| compound | symmetry | theory | result |
|---|---|---|---|
| LaIrZnGe2 | I-4m2 | r2SCAN meta-GGA | reflectivity (450 nm) 50 %; reflectivity (550 nm) 50 %; reflectivity (633 nm) 50 %; reflectivity (650 nm) 51 % |
| MgPd4Sb | C2/m | r2SCAN meta-GGA | energy width ΔE of the hyperbolic window 0.00 eV; mean ε2 over 800–2500 nm (interband only, no Drude term) 29 |